DFT results

Task: estimate the GGA-PBEsol result for diffusion of the interstitial C along the (211) twin boundary in θ-CuAl2 (remark: not checked against measurements).
Answer: point-defect segregation energy from bulk CuAl2 (negative if exothermic) -0.31 eV